Calculated properties

compound; system; functional; remark; direct nonradiative multiphonon hole capture cross section at T = 150 K, initial charge state -1 [cm²]
baddeleyite (ZrO2); N_O, O site surrounded by 3 Zr atoms averaging 2.09 Å away, m_tot(q = 0) = 1 μB, m_tot(q = -1) = 0 μB, q = -1 not in its ground-state configuration; HSE06 + one-dimensional multiphonon theory; "one charge is never the lowest (negative U); the host also self-traps holes; other routes probably dominate; such values missed their lab check badly, and real capture can be far faster"; 4.1e-15